Mn5Si3-type Y₅Si₃, antimony at the silicon position, 1 in 12; r2SCAN-L (remark: doubtful: it includes the strain energy of another functional's geometry); substitution energy -0.74 eV
YSc₄AlN₆ (space group Pm, monoclinic), lead at the scandium position (site 4 of 4), 1 in 16; r2SCAN+rVV10 (remark: doubtful: it includes the strain energy of another functional's geometry); substitution energy 7.27 eV
TaWMo₃N₅ (space group P3m1, trigonal), titanium at the tungsten position, 1 in 4; HSE06 (remark: doubtful: it includes the strain energy of another functional's geometry); substitution energy -4.38 eV
CsCaP (space group P4/nmm, tetragonal), scandium at the calcium position, 1 in 8; PBEsol; substitution energy 0.53 eV
Sc₄IrCo₂ (space group R3̄m, rhombohedral), aluminum at the cobalt position, 1 in 8; PET-OMat-S (machine-learned potential); substitution energy -0.10 eV
Ti3SnO8 (space group P2), As substituting for O (site 2 of 4), 1 in 16; PBEsol; substitution energy 7.19 eV
ordered CdS₀.₂₅Te₀.₇₅ (space group Pmm2, orthorhombic), bismuth at the tellurium position (site 2 of 2), 1 in 12; HSE06 (remark: doubtful: it includes the strain energy of another functional's geometry); substitution energy 2.46 eV
ZnS (space group P3m1), I substituting for S (site 6 of 8), 1 in 24; PBEsol; substitution energy 2.65 eV